Computed values

- a-SiO2 (4.1 Si-CH3/nm²), O atom (in O4Ru; bonded to Ru; one of 2 alike) of reacted RuO4 (turned into CH3O4Ru (with CH3 from the slab, on Si)), areal coverage of 0.69 per square nanometer: r2SCAN ΔSCF on r2SCAN+rVV10 geometries (remark: its lab check passed, but had no case like this; one small patch, and a learned potential made the glass; other products may be lower) initial-state O 1s chemical shift referenced to the substrate signal 1.31 eV
- clean α-Al2O3(0001) surface, O atom (bonded to Mo, and to Al of the surface) of intact adsorbed MoOCl4, areal coverage of 0.73 per square nanometer: r2SCAN ΔSCF on r2SCAN+rVV10 geometries (remark: not checked against measurements; partly dissociated, with a bond stretched by over 18%; a bond of the surface opens) initial-state component of the O 1s binding energy shift with respect to O bound to Mo in gaseous MoOCl4 -0.51 eV